Formula; Symmetry; Method; Remark; Calculated band gap [eV]; lab value
orthorhombic PtSnO4; Pmn21, No. 31; r2SCAN; -; 2.0; -
tetragonal Cu3Hg2Ga3Ge4Te16; P-4, No. 81; HSE06; -; 1.1; -
Sm2Zr2O7; Fd-3m; HSE06; 4f levels left out; 4.8; -
In2P3N7; P-421m; HSE06; -; 2.9; -
orthorhombic TlTiVO5; Pnma, No. 62; r2SCAN+U; -; 1.9; -
orthorhombic Li2HfTa2Ir3Ga2As; Imm2, No. 44; HSE06; -; 1.6; -
RbCrVO3F3; Cc; r2SCAN+U; -; 2.3; -
monoclinic Ca2Cu2OI5; C2/m, No. 12; r2SCAN+rVV10; -; 1.5; -
tetragonal ZnSi2As2; I41/amd, No. 141; r2SCAN+rVV10; -; 0.0; -
rhombohedral Y2Th2N3; R-3m, No. 166; r2SCAN; -; 0.0; -
BeAl2S4; Fd-3m; r2SCAN; -; 2.7; -
monoclinic ordered Sr0.5Ca0.5O2; C2/m, No. 12; r2SCAN+rVV10; -; 2.6; -
monoclinic GaAlS3; Cc, No. 9; r2SCAN; -; 2.8; -
monoclinic Cs3SrSiS4I; P21/c, No. 14; DD-RSH-CAM with spin-orbit coupling; -; 5.4; -
orthorhombic PbLaInTe3; Imm2, No. 44; HSE06; -; 0.9; -
B3 BeTe; -; G0W0 with spin-orbit coupling; -; 2.9; band gap = 2.8 eV (indirect)